DFT results

monoclinic HfO₂ [P2₁/c, #14], lanthanum–yttrium complex (La(Hf)–Y(Hf)) by DFT (r2SCAN) (remark: the host may rearrange around La_Hf–Y_Hf(0)) → metastable (0/-) CTL above the VBM 0.26 eV
alpha-quartz GeO₂ [P3₁21, #152], hydrogen at an interstitial site (Hᵢ), in the growth that favours it most by r2SCAN with HSE06 band edges → defect formation energy of the +1 charge state for E_F at the valence band edge -2.58 eV, defect formation energy of the -1 charge state for E_F at the valence band edge 7.14 eV
Ni₂MnIn intermetallic [Fm3̄m, #225], (111) slab, top layer half a layer of Mn, then Ni by DFT (r2SCAN) → surface energy 1.79 J/m2
CuGa₀.₅B₀.₅S₂ [I4̄2d, #122], random solid solution by DFT (r2SCAN) → mean nearest-neighbour Ga–S distance 2.27 Å, mean nearest-neighbour B–S distance 1.97 Å
chalcopyrite ZnSnP₂ [I4̄2d, #122], vacancy-mediated zinc self-diffusion, ion charge: 2, path: the easiest by HSE06 on a learned potential's paths → migration energy ΔE_m 1.76 eV
Co₅Ir intermetallic [C2/m, #12], (001) slab, top layer Ir, then Co by DFT (r2SCAN) → vacuum work function 4.90 eV
mercury technetium bromide (HgTcBr₄) [P1̄, #2] by r2SCAN+rVV10 → exfoliation energy normalised by in-plane area 11.3 meV Å⁻², layer exfoliation energy (ΔE_exf) 50 meV/atom, E_exf (lower-energy stacking) 13.6 meV Å⁻²
FeNbO4 [C2/m], (010) surface, ending in half a plane of FeNbO4 over FeNbO4, from the bulk band edges by hybrid DFT (HSE06) → ionisation energy 7.68 eV